| Compound | Space group | Functional | Remark | Enthalpy of mixing ΔH_mix from the I-4m2 end members In2Al3As4Bi and In2Ga3As4Bi [meV/atom] |
|---|---|---|---|---|
| In4Al5GaAs8Bi2 | C2, monoclinic | HSEsol | doubtful: it includes the strain energy of another functional's geometry | -1.855 |